Simulation summary

diamond cubic silicon in Fd3̄m, substitutional molybdenum impurity, charge 0, spin 1, about Td symmetry, nucleus: Si with 4 Si at 2.35 to 2.36 Å, 3.89 Å from the atom with the most spin, mean of 12 alike / HSE (remark: the isotropic part lacks core polarization) / weakest principal silicon-29 hyperfine coupling -12.9 MHz / middle principal silicon-29 HFC value by magnitude -13.0 MHz / ²⁹Si principal hyperfine coupling constant of largest magnitude -15.8 MHz